Compound  Symmetry  Functional  Result
Pd6In2B  P4/mmm  DFT (r2SCAN)  stiffness matrix element C$_{11}$ 246 GPa; stiffness matrix element C$_{12}$ 97.3 GPa; stiffness matrix element C$_{13}$ 134 GPa; stiffness matrix element C$_{33}$ 196 GPa; stiffness matrix element C$_{44}$ 50.1 GPa; stiffness matrix element C$_{66}$ 16.0 GPa
tetragonal Sr$_4$CaCr$_2$O$_6$S$_2$  P$\bar{4}$m2  DFT (r2SCAN)  d$_{NN}$(Cr–O) 1.88 Å; d$_{NN}$(Sr–O) 2.45 Å; d$_{NN}$(Ca–S) 2.71 Å
tetragonal Sr$_4$Bi$_2$N  I4/mmm  r²SCAN+rVV10  bare intraband plasma frequency ħω_p 2.15 eV; minimum unscreened ħω_p over polarizations 1.73 eV; lowest-energy plasmon 1.39 eV; width of the transparency window above the plasmon 0.00 eV; total solar absorptance of an opaque surface 70 %; T$_{vis}$ of a 10 nm film 82 %
monoclinic La$_6$PSe$_2$S$_3$  C2/m  r²SCAN+rVV10  stiffness matrix element C$_{44}$ 84.5 GPa; stiffness matrix element C$_{55}$ 35.1 GPa; stiffness matrix element C$_{66}$ 29.1 GPa; stiffness matrix element C$_{15}$ 24.8 GPa; stiffness matrix element C$_{25}$ -13.5 GPa; stiffness matrix element C$_{35}$ -11.6 GPa
Na4OI2  I4/mmm  hybrid DFT (HSE06)  calculated minimum direct band gap 3.66 eV; calculated electronic band gap E$_g$ with SOC included 3.60 eV; calculated smallest direct gap including spin–orbit coupling (SOC) 3.60 eV
trigonal Sr$_3$ZnTa$_2$O$_9$  P$\bar{3}$m1  r²SCAN shifted to the HSE06 gap  E$_{onset}$ (direct absorption, α = 1/μm) 5.32 eV; calculated energy difference ΔE (absorption onset minus band gap) 0.32 eV; E$_{onset}$ (direct absorption, α = 10/μm) 5.58 eV; direct absorption coefficient at 589 nm 0.00 per μm; ideal PCE at 0.5 μm absorber thickness (direct transitions only) 0.0 %
orthorhombic Rb$_2$CrCl$_5$·H$_2$O  Pnma  r²SCAN+U  Pugh's ductility index (B/G) 1.98; longitudinal elastic wave velocity (v$_l$) 2.89 km s⁻¹; transverse elastic wave velocity v$_t$ 1.59 km s⁻¹; mean acoustic wave velocity 1.77 km s⁻¹; Debye temperature T$_D$ 187 K; κ$_{min}$ 0.42 W m-1 K-1
HfRh2Si2  I4/mmm  DFT (r2SCAN)  volume per atom 15.0 Å^3/atom